We ran r2SCAN+rVV10 on Al3In3Ga2P6As2 in P1 (remark: doubtful: it includes the strain energy of another functional's geometry) and found that its formation energy is -0.50 eV per atom. When Hf₂KLaO₆ in Fm3̄m is calculated with SevenNet-l3i5 (machine-learned potential), the formation energy is -3.21 eV per atom. We ran DFT-LDA on B1 hafnium(III) nitride and found that its formation energy is -2.19 eV per atom. Measurements on it find a formation enthalpy of -369.4 kJ/mol (NaCl type). We ran r2SCAN meta-GGA on KO₃RbSn₂ in R3̄m and found that its formation energy is -1.62 eV per atom. We ran DFT-LDA on Ir₃O₈Ru in C2/m and found that its formation energy is -1.27 eV per atom. We ran DFT-LDA on LaO₆ScY₂ in R3 (remark: doubtful: it includes the strain energy of another functional's geometry) and found that its formation energy is -3.81 eV per atom. We ran DFT (PBE) on FeNi₂O₄ in Fd3̄m (remark: doubtful) and found that its formation energy is -0.90 eV per atom. We ran r2SCAN+rVV10 on Bi2Sb2S3Te3 in Cm (remark: doubtful: it includes the strain energy of another functional's geometry) and found that its formation energy is -0.26 eV per atom. We ran r2SCAN+D3(BJ)-ATM on ordered Na₀.₂₅Li₀.₇₅H in Pm3̄m and found that its formation energy is -0.40 eV per atom. We ran rev-vdW-DF2 on wurtzite Si₀.₅Ge₀.₅ (remark: doubtful: it includes the strain energy of another functional's geometry) and found that its formation energy is 0.05 eV per atom. When iridium(IV) oxide (IrO₂) in P4₂/mnm is calculated with DFT (PBE) (remark: doubtful: it includes the strain energy of another functional's geometry), the formation energy is -0.77 eV per atom. Measurements on it find a formation enthalpy of -240.2 kJ/mol. We ran MACE-MPA-0 (machine-learned potential) on tungsten monophosphide (WP) in P6₃mc and found that its formation energy is 0.04 eV per atom. We ran DFT (PBE) on Na4Br3F in Pm-3m and found that its formation energy is -1.80 eV per atom. We ran revPBE on FeSe in P4/nmm (remark: doubtful: it includes the strain energy of another functional's geometry) and found that its formation energy is -0.03 eV per atom. Measurements on it find a formation enthalpy of -69 kJ/mol (298 K). We ran SevenNet-l3i5 (machine-learned potential) on N₇Nb₆Ta in P6̄m2 and found that its formation energy is -1.12 eV per atom. We ran PET-OMat-S (machine-learned potential) on Ni₂Pt in Immm and found that its formation energy is -0.08 eV per atom.